Simulation summary

DFT (r2SCAN) gives tetragonal Zr₃CoZn in P4mm (remark: the magnetic order is undecided) a highest magnetic moment on any atom of 1.54 Bohr magnetons, a μ0M of 0.05 T, an abs(P(EF)) of 16 % and a lowest energy among non-FM spin configurations, referenced to FM of -2 meV per magnetic atom.
the RPA on formation and cohesion (on r2SCAN's orbitals) gives orthorhombic YZrNi₂Si₂ in Pmn2₁ (remark: from hcp Zr) an ACFDT-RPA formation energy of -0.81 eV per atom.
DFT (r2SCAN) gives tetragonal Fe₄ZnAl₅ in P4/m (remark: the magnetic order is undecided) a total magnetic moment per atom of 0.00 μB/atom.
DFT (r2SCAN) predicts that zinc blende chromium(II) sulfide has a density ρ of 3.34 g cm⁻³, a signed distance to the hull of all other phases (positive above) of 197 meV per atom, an energy of cohesion of 3.92 eV per atom and a N(EF) of 0.65 per eV per atom. As measured, CrS (phase not stated) has a density of 4.1 g/cm³ and a cohesive energy of 824 kJ/mol (heats of formation).
r2SCANh gives Cs2Mn2SnGeF6 in C2221 a highest magnetic moment on any atom of 4.24 Bohr magnetons, a μ0M of 0.00 T and a lowest energy among non-FM spin configurations, referenced to FM of -16 meV per magnetic atom.
PBEsol+DMFT at 600 K with U = 7.2 eV and a fixed double counting predicts that monoclinic Fe₉Al₁₃Ge₂ in C2/m (u: 7.2, double counting: fixed, bands: pbesol, kelvin: 600) has a magnetic-ion share of the DMFT DOS at the gap edge where that share is smaller (0 if gapless or if a wide band sets the gap) of 0.00 %.
DFT (r2SCAN) predicts that orthorhombic Ni₉Ge in Pmmm has a cell volume per atom of 10.8 Å³ per atom.
DFT (r2SCAN) gives monoclinic Au₂TaF₃ in Cm (remark: the magnetic order is undecided) a total magnetic moment per atom of 0.03 μB/atom.